InGaZnO4 quenched into the amorphous state at 270 K ps⁻¹, 11 non-hydroxyl O atoms (those within 4 Å of the defect) at interstitial H (charge +1; as a hydroxyl; nearest metals Zn at 2.5 Å, In at 2.8 Å, In at 2.8 Å, Ga at 3.0 Å and In at 3.1 Å) by DFT (r2SCAN) (remark: not checked against measurements; a learned potential made the glass; without the cell's charged background, about 0.2 eV higher per unit of positive charge) -> mean initial-state O 1s binding-energy shift (relative to the same atoms without the defect) 0.19 eV